Relaxed structures from a DFT study of Ti substituting for Al at the coincidence interface of RuAl(110) with Si-terminated 3C-SiC(111)

They can include metastable forms and reference structures, such as a clean host or a free molecule. Learned potentials proposed many of the starting structures, and made any amorphous part.

A periodic cell (Al77C80Ru78Si80Ti), relaxed in r2SCAN with the first 66 atoms held:
316
Lattice="-8.9482 8.4365 0 -5.9655 -12.6547 0 -0.5415 -0.1772 22.9711" pbc="T T T"
Si -8.289 -10.577 20.204
Si -5.266 -9.76 20.234
Si -10.53 -8.459 20.198
Si -4.512 -6.818 20.2
Si -12.781 -6.377 20.186
Si -9.772 -5.571 20.23
Si -6.78 -4.674 20.187
Si -14.988 -4.277 20.176
Si -3.815 -3.89 20.176
Si -11.979 -3.455 20.225
Si -9.026 -2.583 20.207
Si -6.049 -1.75 20.206
Si -3.044 -0.958 20.249
Si -11.249 -0.465 20.199
Si -8.294 0.38 20.213
Si -5.274 1.254 20.211
Si -10.504 2.497 20.154
Si -7.533 3.328 20.23
Si -9.776 5.386 20.202
Si -7.515 -7.658 20.253
C -7.003 -9.369 20.807
C -9.242 -7.257 20.842
C -3.278 -5.556 20.793
C -11.516 -5.171 20.834
C -8.513 -4.281 20.769
C -5.529 -3.414 20.829
C -2.553 -2.675 20.818
C -10.742 -2.168 20.755
C -12.961 -0.067 20.777
C -10.011 0.809 20.804
C -7.011 1.589 20.839
C -9.258 3.713 20.79
C -6.299 4.602 20.774
C -8.579 6.693 20.828
C -6.235 -6.356 20.936
C -13.73 -3.068 20.883
C -7.768 -1.312 20.882
C -4.812 -0.457 20.858
C -1.851 0.372 20.894
C -4.04 2.533 20.858
Ru -6.372 -0.106 22.499
Ru -6.388 -4.475 22.636
Ru -15.377 -4.432 22.608
Ru -3.488 -0.151 22.619
Ru -9.481 -8.559 22.699
Ru -6.478 -8.618 22.744
Ru -3.326 -4.41 22.695
Ru -9.369 -4.341 22.678
Ru -9.439 -0.077 22.74
Al -11.008 1.851 22.734
Al -10.937 -6.439 22.801
Ru -12.351 -4.352 22.76
Al -4.968 -2.362 22.795
Al -2.024 -2.256 22.817
Al -10.909 -2.214 22.808
Al -7.884 -2.237 22.832
Al -7.847 1.945 22.787
Ru -6.439 4.141 22.818
Al -7.944 6.161 22.79
Al -7.885 -10.7 22.891
Al -7.975 -6.51 22.857
Al -4.991 -6.472 22.894
Al -13.923 -2.303 22.874
Ru -12.575 -0.149 22.872
Al -4.851 2.02 22.853
Ru -9.382 3.953 22.886
Al -7.369 -4.183 1.832
Al -4.388 -4.202 1.838
Ru -5.879 -2.083 1.835
Al -4.42 0.022 1.849
Ru -8.897 2.184 1.817
Ru -8.884 6.324 1.835
Ru -5.904 -10.545 1.909
Al -10.32 -8.41 1.904
Al -7.413 -8.408 1.863
Ru -11.859 -6.301 1.898
Ru -8.901 -6.269 1.885
Ru -5.917 -6.301 1.929
Al -13.359 -4.2 1.899
Al -10.402 -4.168 1.911
Ru -11.871 -2.057 1.888
Ru -8.868 -2.084 1.858
Ru -2.932 -2.061 1.863
Al -10.331 0.022 1.907
Al -7.374 0.03 1.86
Al -1.397 0.003 1.888
Ru -11.865 2.107 1.902
Ru -5.878 2.13 1.855
Ru -2.894 2.098 1.905
Al -4.476 -8.419 1.986
Al -10.454 4.258 1.954
Al -7.349 4.251 1.988
Al -7.368 -10.538 4.033
Ru -8.865 -8.423 3.987
Ru -5.922 -8.419 4.024
Al -10.37 -6.3 4.011
Al -7.413 -6.296 3.996
Al -4.404 -6.308 4.03
Ru -14.843 -4.21 3.996
Ru -11.879 -4.195 3.998
Ru -8.877 -4.18 3.967
Ru -5.886 -4.188 3.964
Ru -2.942 -4.194 4.008
Al -13.359 -2.081 4.032
Al -10.381 -2.073 3.994
Al -7.381 -2.077 3.981
Al -4.395 -2.079 4
Al -1.425 -2.091 4.001
Ru -11.862 0.037 4.02
Ru -8.873 0.038 3.975
Ru -5.894 0.024 3.958
Ru -2.909 0.015 3.986
Al -10.356 2.138 3.998
Al -7.411 2.139 3.979
Al -4.403 2.127 4.004
Ru -8.899 4.243 4
Ru -5.879 4.238 3.997
Al -7.405 6.34 3.997
Al -7.391 -4.181 6.048
Al -10.365 -8.415 6.075
Al -7.386 -8.428 6.109
Al -4.411 -8.399 6.12
Ru -11.885 -6.296 6.104
Ru -8.862 -6.301 6.108
Ru -5.919 -6.305 6.124
Al -13.372 -4.185 6.109
Al -10.369 -4.19 6.054
Al -4.405 -4.2 6.117
Ru -11.864 -2.066 6.145
Ru -8.896 -2.074 6.087
Ru -5.885 -2.093 6.095
Al -10.368 0.036 6.099
Al -7.391 0.028 6.074
Al -4.399 0.012 6.07
Al -1.414 0.014 6.116
Ru -5.918 2.13 6.082
Ru -2.902 2.108 6.107
Ru -11.848 2.152 6.144
Ru -8.895 2.151 6.147
Al -10.377 4.249 6.118
Al -7.401 4.24 6.067
Ru -8.885 6.345 6.147
Ru -5.887 -10.521 6.167
Ru -2.896 -2.093 6.154
Ru -8.883 -4.203 8.136
Al -7.415 -2.067 8.121
Al -4.435 2.127 8.103
Al -7.41 -10.561 8.246
Ru -8.873 -8.432 8.168
Al -10.354 -6.314 8.154
Ti -4.422 -6.306 8.239
Ru -11.837 -4.193 8.17
Ru -5.942 -4.215 8.194
Al -10.368 -2.06 8.235
Al -4.401 -2.119 8.232
Ru -5.867 0.005 8.153
Ru -2.93 -0.029 8.243
Ru -8.883 0.062 8.198
Al -7.366 2.139 8.241
Ru -8.863 4.269 8.237
Ru -5.927 4.264 8.154
Ru -5.902 -8.41 8.258
Al -7.409 -6.33 8.282
Ru -14.848 -4.218 8.25
Ru -2.895 -4.16 8.281
Al -13.314 -2.079 8.283
Al -1.399 -2.077 8.343
Ru -11.863 0.069 8.25
Al -10.364 2.161 8.329
Al -7.394 6.381 8.287
Al -10.404 -8.41 10.104
Al -7.445 -8.506 10.205
Al -7.517 -4.209 10.187
Al -4.518 -4.193 10.168
Al -13.238 -4.115 10.191
Al -10.302 -4.082 10.195
Al -10.379 0.084 10.244
Al -7.286 0.057 10.185
Al -10.244 4.217 10.234
Al -7.345 4.27 10.207
Al -4.419 -8.435 10.296
Ru -5.991 -2.108 10.255
Ru -8.822 -2.045 10.295
Al -4.445 -0.136 10.28
Al -1.486 0.051 10.262
Ru -5.721 2.095 10.325
Ru -3.01 2.098 10.343
Ru -5.878 -10.536 10.364
Ru -11.805 -6.296 10.35
Ru -9.04 -6.302 10.377
Ru -11.8 -2.051 10.455
Ru -8.765 2.089 10.538
Ru -11.948 2.223 10.644
Ru -6.072 -6.289 10.808
Ru -8.815 6.549 10.787
Ru -2.889 -2.303 10.858
Si -10.399 2.406 12.538
Si -8.297 -10.54 12.602
Si -5.366 -9.771 12.588
Si -4.505 -6.828 12.606
Si -12.737 -6.388 12.557
Si -9.75 -5.512 12.579
Si -15.01 -4.201 12.627
Si -12 -3.299 12.617
Si -9.043 -2.539 12.624
Si -6.073 -1.659 12.577
Si -11.319 -0.585 12.638
Si -5.356 1.325 12.624
Si -7.616 3.244 12.614
Si -10.57 -8.5 12.672
Si -7.592 -7.579 12.654
Si -6.786 -4.63 12.677
Si -3.852 -3.783 12.655
Si -3.123 -0.777 12.705
Si -8.335 0.479 12.656
Si -9.811 5.432 12.67
C -3.278 -5.509 13.137
C -6.284 -6.354 13.203
C -11.512 -5.065 13.195
C -2.588 -2.521 13.218
C -8.525 6.715 13.177
C -7.073 -9.277 13.287
C -9.319 -7.211 13.291
C -8.524 -4.242 13.284
C -5.556 -3.372 13.292
C -13.755 -2.992 13.306
C -7.795 -1.252 13.271
C -4.845 -0.39 13.29
C -13.043 -0.077 13.274
C -1.823 0.421 13.29
C -10.079 0.74 13.31
C -4.064 2.507 13.344
C -9.319 3.759 13.302
C -6.35 4.571 13.251
C -10.733 -2.174 13.405
C -7.062 1.648 13.385
Si -3.3 -5.541 15.107
Si -11.52 -5.094 15.123
Si -8.54 6.703 15.135
Si -7.062 -9.299 15.173
Si -9.295 -7.211 15.182
Si -6.288 -6.371 15.154
Si -8.535 -4.248 15.168
Si -5.561 -3.395 15.169
Si -13.763 -2.989 15.176
Si -2.598 -2.55 15.163
Si -10.762 -2.158 15.23
Si -7.798 -1.28 15.167
Si -4.829 -0.42 15.176
Si -13.025 -0.059 15.161
Si -1.83 0.406 15.179
Si -10.045 0.775 15.179
Si -7.053 1.655 15.22
Si -4.062 2.505 15.209
Si -9.303 3.751 15.17
Si -6.32 4.589 15.151
C -5.037 -5.108 15.737
C -6.549 -10.996 15.798
C -8.779 -8.888 15.831
C -5.8 -8.055 15.794
C -11.037 -6.787 15.77
C -8.023 -5.951 15.777
C -13.265 -4.695 15.762
C -10.269 -3.862 15.818
C -7.286 -2.984 15.794
C -4.314 -2.128 15.784
C -12.513 -1.739 15.813
C -1.329 -1.309 15.762
C -9.518 -0.892 15.832
C -6.548 -0.036 15.834
C -3.558 0.805 15.822
C -11.781 1.217 15.769
C -8.804 2.061 15.802
C -5.802 2.919 15.821
C -11.044 4.183 15.751
C -8.052 5.016 15.774
Si -6.546 -10.998 17.686
Si -8.778 -8.887 17.712
Si -5.791 -8.065 17.698
Si -11.03 -6.793 17.672
Si -8.025 -5.958 17.687
Si -5.043 -5.117 17.652
Si -13.259 -4.691 17.666
Si -10.27 -3.856 17.704
Si -7.286 -2.992 17.682
Si -4.311 -2.149 17.685
Si -12.505 -1.738 17.696
Si -1.329 -1.321 17.681
Si -9.52 -0.887 17.697
Si -6.544 -0.034 17.709
Si -3.559 0.804 17.706
Si -11.769 1.21 17.665
Si -8.785 2.057 17.684
Si -5.797 2.923 17.695
Si -11.034 4.17 17.66
Si -8.044 5.005 17.677
C -8.276 -10.593 18.324
C -5.285 -9.768 18.321
C -10.516 -8.471 18.303
C -7.51 -7.632 18.34
C -4.549 -6.797 18.301
C -12.774 -6.379 18.292
C -9.767 -5.552 18.319
C -6.77 -4.696 18.287
C -15.004 -4.265 18.291
C -3.815 -3.847 18.277
C -12.015 -3.443 18.312
C -9.008 -2.583 18.315
C -6.037 -1.731 18.321
C -3.063 -0.898 18.336
C -11.254 -0.471 18.292
C -8.276 0.37 18.324
C -5.285 1.232 18.327
C -10.524 2.475 18.271
C -7.533 3.31 18.312
C -9.779 5.422 18.289

A periodic cell (Al77C80Ru78Si80Ti), relaxed in r2SCAN with the first 66 atoms held:
316
Lattice="-8.9482 8.4365 0 -5.9655 -12.6547 0 -0.5415 -0.1772 22.9711" pbc="T T T"
Si -8.289 -10.577 20.204
Si -5.266 -9.76 20.234
Si -10.53 -8.459 20.198
Si -4.512 -6.818 20.2
Si -12.781 -6.377 20.186
Si -9.772 -5.571 20.23
Si -6.78 -4.674 20.187
Si -14.988 -4.277 20.176
Si -3.815 -3.89 20.176
Si -11.979 -3.455 20.225
Si -9.026 -2.583 20.207
Si -6.049 -1.75 20.206
Si -3.044 -0.958 20.249
Si -11.249 -0.465 20.199
Si -8.294 0.38 20.213
Si -5.274 1.254 20.211
Si -10.504 2.497 20.154
Si -7.533 3.328 20.23
Si -9.776 5.386 20.202
Si -7.515 -7.658 20.253
C -7.003 -9.369 20.807
C -9.242 -7.257 20.842
C -3.278 -5.556 20.793
C -11.516 -5.171 20.834
C -8.513 -4.281 20.769
C -5.529 -3.414 20.829
C -2.553 -2.675 20.818
C -10.742 -2.168 20.755
C -12.961 -0.067 20.777
C -10.011 0.809 20.804
C -7.011 1.589 20.839
C -9.258 3.713 20.79
C -6.299 4.602 20.774
C -8.579 6.693 20.828
C -6.235 -6.356 20.936
C -13.73 -3.068 20.883
C -7.768 -1.312 20.882
C -4.812 -0.457 20.858
C -1.851 0.372 20.894
C -4.04 2.533 20.858
Ru -6.372 -0.106 22.499
Ru -6.388 -4.475 22.636
Ru -15.377 -4.432 22.608
Ru -3.488 -0.151 22.619
Ru -9.481 -8.559 22.699
Ru -6.478 -8.618 22.744
Ru -3.326 -4.41 22.695
Ru -9.369 -4.341 22.678
Ru -9.439 -0.077 22.74
Al -11.008 1.851 22.734
Al -10.937 -6.439 22.801
Ru -12.351 -4.352 22.76
Al -4.968 -2.362 22.795
Al -2.024 -2.256 22.817
Al -10.909 -2.214 22.808
Al -7.884 -2.237 22.832
Al -7.847 1.945 22.787
Ru -6.439 4.141 22.818
Al -7.944 6.161 22.79
Al -7.885 -10.7 22.891
Al -7.975 -6.51 22.857
Al -4.991 -6.472 22.894
Al -13.923 -2.303 22.874
Ru -12.575 -0.149 22.872
Al -4.851 2.02 22.853
Ru -9.382 3.953 22.886
Al -7.368 -4.181 1.831
Al -4.389 -4.202 1.838
Ru -5.879 -2.082 1.835
Ru -5.874 2.13 1.85
Ru -8.899 2.185 1.817
Ru -8.883 6.325 1.835
Ru -5.903 -10.544 1.91
Al -10.319 -8.408 1.905
Al -7.414 -8.409 1.863
Ru -11.858 -6.301 1.897
Ru -8.897 -6.268 1.89
Ru -5.921 -6.302 1.925
Al -13.358 -4.2 1.9
Al -10.402 -4.167 1.91
Ru -11.872 -2.056 1.889
Ru -8.868 -2.082 1.858
Ru -2.933 -2.061 1.862
Al -10.33 0.023 1.908
Al -7.374 0.031 1.861
Al -4.42 0.022 1.852
Al -1.396 0.003 1.887
Ru -11.866 2.107 1.901
Ru -2.894 2.099 1.905
Al -4.475 -8.418 1.987
Al -10.453 4.258 1.955
Al -7.35 4.252 1.988
Al -7.368 -10.537 4.034
Ru -8.863 -8.42 3.989
Ru -5.925 -8.421 4.022
Al -10.371 -6.3 4.011
Al -7.396 -6.293 4.014
Al -4.424 -6.306 4.016
Ru -14.844 -4.208 3.996
Ru -11.877 -4.193 3.999
Ru -8.875 -4.181 3.968
Ru -5.889 -4.181 3.96
Ru -2.941 -4.194 4.008
Al -13.357 -2.079 4.036
Al -10.38 -2.072 3.992
Al -7.384 -2.073 3.981
Al -4.393 -2.078 4.003
Al -1.424 -2.09 3.998
Ru -11.861 0.039 4.022
Ru -8.876 0.044 3.98
Ru -5.893 0.022 3.958
Ru -2.905 0.016 3.987
Al -10.369 2.14 4.002
Al -7.393 2.139 3.956
Al -4.403 2.126 4.004
Ru -8.898 4.242 4.003
Ru -5.876 4.241 3.995
Al -7.404 6.342 3.996
Al -10.368 -8.415 6.076
Al -7.377 -8.421 6.113
Al -4.419 -8.408 6.117
Ru -11.883 -6.291 6.103
Ru -8.866 -6.301 6.104
Ru -5.899 -6.303 6.148
Al -13.371 -4.184 6.109
Al -10.368 -4.185 6.055
Al -7.388 -4.183 6.051
Al -4.41 -4.186 6.111
Ru -11.86 -2.061 6.148
Ru -8.898 -2.067 6.091
Ru -5.887 -2.089 6.093
Al -7.386 0.025 6.074
Al -4.397 0.014 6.07
Al -1.414 0.014 6.116
Al -10.37 0.052 6.111
Ru -5.921 2.132 6.082
Ru -2.9 2.111 6.108
Ru -11.882 2.152 6.128
Ru -8.871 2.153 6.115
Al -10.38 4.238 6.12
Al -7.391 4.25 6.066
Ru -8.887 6.341 6.148
Ru -5.89 -10.524 6.167
Ru -2.89 -2.094 6.155
Ru -8.887 -4.197 8.136
Al -7.396 -2.095 8.122
Al -4.434 2.13 8.103
Al -7.394 -10.545 8.246
Ru -8.875 -8.43 8.166
Al -10.353 -6.309 8.152
Ru -14.852 -4.226 8.249
Ru -11.836 -4.185 8.171
Ru -5.928 -4.241 8.191
Al -10.374 -2.05 8.24
Al -4.408 -2.114 8.228
Ru -8.866 0.045 8.208
Ru -5.871 0.009 8.154
Ru -2.928 -0.023 8.243
Ti -10.367 2.145 8.24
Al -7.371 2.141 8.239
Ru -8.853 4.287 8.239
Ru -5.927 4.266 8.159
Ru -5.892 -8.381 8.261
Al -7.417 -6.328 8.275
Al -4.414 -6.293 8.299
Ru -2.905 -4.168 8.282
Al -13.334 -2.084 8.282
Al -1.415 -2.082 8.348
Ru -11.882 0.068 8.253
Al -7.381 6.392 8.288
Al -10.4 -8.408 10.105
Al -7.439 -8.503 10.198
Al -7.508 -4.209 10.179
Al -4.526 -4.2 10.165
Al -13.239 -4.116 10.19
Al -10.302 -4.076 10.197
Al -10.387 0.084 10.247
Al -7.272 0.057 10.199
Al -10.244 4.22 10.236
Al -7.34 4.272 10.216
Al -4.427 -8.432 10.298
Ru -5.986 -2.109 10.254
Ru -8.819 -2.046 10.297
Al -4.443 -0.131 10.278
Al -1.486 0.049 10.262
Ru -5.72 2.097 10.328
Ru -3.004 2.101 10.338
Ru -5.878 -10.542 10.37
Ru -11.802 -6.293 10.354
Ru -9.041 -6.295 10.372
Ru -11.804 -2.048 10.457
Ru -8.758 2.088 10.541
Ru -11.965 2.232 10.649
Ru -6.075 -6.296 10.826
Ru -8.816 6.543 10.785
Ru -2.896 -2.302 10.856
Si -10.402 2.403 12.535
Si -8.3 -10.54 12.6
Si -5.366 -9.773 12.589
Si -4.508 -6.831 12.613
Si -12.737 -6.389 12.558
Si -9.752 -5.513 12.579
Si -15.01 -4.199 12.625
Si -12.001 -3.301 12.618
Si -9.043 -2.541 12.625
Si -6.074 -1.659 12.576
Si -11.32 -0.586 12.641
Si -5.357 1.324 12.624
Si -7.616 3.246 12.617
Si -10.572 -8.501 12.671
Si -7.592 -7.582 12.654
Si -6.789 -4.631 12.678
Si -3.854 -3.785 12.654
Si -3.124 -0.778 12.704
Si -8.336 0.476 12.658
Si -9.812 5.431 12.67
C -3.281 -5.512 13.137
C -6.286 -6.354 13.205
C -11.513 -5.066 13.196
C -2.589 -2.523 13.216
C -8.526 6.716 13.175
C -7.074 -9.279 13.287
C -9.319 -7.212 13.289
C -8.526 -4.243 13.285
C -5.557 -3.373 13.29
C -13.754 -2.992 13.308
C -7.795 -1.253 13.273
C -4.846 -0.39 13.29
C -13.043 -0.079 13.277
C -1.825 0.42 13.289
C -10.08 0.739 13.31
C -4.065 2.507 13.344
C -9.322 3.758 13.302
C -6.35 4.571 13.253
C -10.734 -2.175 13.406
C -7.063 1.648 13.387
Si -3.3 -5.542 15.107
Si -11.52 -5.095 15.124
Si -8.541 6.703 15.134
Si -7.062 -9.3 15.173
Si -9.295 -7.212 15.181
Si -6.289 -6.372 15.155
Si -8.536 -4.249 15.169
Si -5.562 -3.395 15.169
Si -13.763 -2.99 15.177
Si -2.599 -2.551 15.163
Si -10.763 -2.159 15.231
Si -7.798 -1.28 15.168
Si -4.83 -0.42 15.176
Si -13.025 -0.061 15.163
Si -1.831 0.405 15.178
Si -10.046 0.774 15.179
Si -7.054 1.654 15.22
Si -4.063 2.505 15.209
Si -9.304 3.751 15.17
Si -6.32 4.589 15.152
C -5.038 -5.109 15.736
C -6.55 -10.997 15.798
C -8.78 -8.889 15.831
C -5.801 -8.056 15.794
C -11.037 -6.788 15.77
C -8.024 -5.952 15.777
C -13.266 -4.696 15.762
C -10.269 -3.863 15.819
C -7.287 -2.985 15.794
C -4.315 -2.128 15.784
C -12.513 -1.741 15.815
C -1.33 -1.31 15.761
C -9.519 -0.892 15.831
C -6.548 -0.036 15.834
C -3.558 0.805 15.822
C -11.781 1.216 15.769
C -8.805 2.061 15.802
C -5.803 2.919 15.822
C -11.045 4.183 15.751
C -8.053 5.015 15.773
Si -6.546 -10.999 17.686
Si -8.778 -8.887 17.712
Si -5.792 -8.066 17.698
Si -11.03 -6.794 17.673
Si -8.025 -5.959 17.687
Si -5.043 -5.118 17.652
Si -13.26 -4.692 17.666
Si -10.27 -3.856 17.705
Si -7.287 -2.992 17.682
Si -4.311 -2.149 17.684
Si -12.505 -1.738 17.697
Si -1.33 -1.322 17.68
Si -9.521 -0.887 17.697
Si -6.545 -0.034 17.71
Si -3.559 0.804 17.706
Si -11.769 1.21 17.666
Si -8.785 2.057 17.684
Si -5.797 2.923 17.695
Si -11.034 4.169 17.66
Si -8.044 5.004 17.676
C -8.276 -10.594 18.324
C -5.286 -9.768 18.322
C -10.516 -8.472 18.303
C -7.51 -7.633 18.341
C -4.549 -6.798 18.301
C -12.775 -6.379 18.292
C -9.768 -5.552 18.319
C -6.77 -4.696 18.287
C -15.005 -4.266 18.291
C -3.815 -3.847 18.277
C -12.016 -3.444 18.313
C -9.008 -2.583 18.315
C -6.037 -1.731 18.321
C -3.063 -0.899 18.336
C -11.255 -0.472 18.292
C -8.277 0.37 18.324
C -5.285 1.231 18.327
C -10.525 2.475 18.272
C -7.533 3.31 18.312
C -9.779 5.422 18.289
